According to harmonic transition-state theory on rev-vdW-DF2, the reaction Ir(EtCp)(chd)* + H* → Ir(chd)* + EtCpH* on Ir(211) precovered with 5.5 H per nm² (1.82 nm² cell, EtCpH: 1-ethylcyclopentadiene, chd: 1,3-cyclohexadiene) (remark: this method missed its lab check on clean surfaces' barriers; an adsorbate's ring lies on the surface, and has nearly left its metal; may be too fast, as any rise to the separated fragments isn't counted) has a log10 of the forward rate coefficient in s⁻¹ per surface site at 200 °C, for unit coverages of the reactants of -3.8, a log10 of the forward rate coefficient in s⁻¹ per surface site at 300 °C, for unit coverages of the reactants of -0.7 and a log10 of the forward rate coefficient in s⁻¹ per surface site at 400 °C, for unit coverages of the reactants of 1.6.
At the PBE0-D3(BJ)//ωB97X-D3(BJ) level, the gas-phase dissociative electron attachment e⁻ + TeMePh → TeMe + Ph⁻ (remark: not checked against measurements) shows a thermodynamic threshold energy at 0 K of 1.73 eV.
According to r²SCAN+rVV10, 1T-ZrSe₂ (monolayer, free-standing), defect: Pd adatom (remark: the carrier is lower when delocalised; such values missed their lab check) has a transition level (0/2+) above E_v of -0.56 eV, a transition level (0/2+) below E_c of 1.40 eV and an ε(+2/0) vs. vacuum of -6.55 eV.
At the r²SCAN + one-dimensional multiphonon theory with HSE06 coupling level, a vanadium atom occupying an yttrium lattice site in cubic yttrium oxide (Ia-3) (6-coordinate Y site, mean Y–O bond length 2.28 Å, spin-only moments 0 μB (charge +2) and 1 μB (charge +1)) (remark: other routes probably dominate; such values missed their lab check badly, and real capture can be far faster) shows a direct multiphonon electron capture cross-section at 300 K, charge state +2 of 1.6e-20 cm².